Computed values

Crystal	Space group	Theory	net spin moment with SOC [μB per formula unit]
La₃PtSn₃	No. 12	DFT (r2SCAN)	0.81
Y4CBi2	I4/mmm	r²SCAN+rVV10	0.63
CsYb3Se4	P63/mmc	r²SCAN+rVV10	0.42
YSc2AuN	P4/mmm	DFT (r2SCAN)	0.77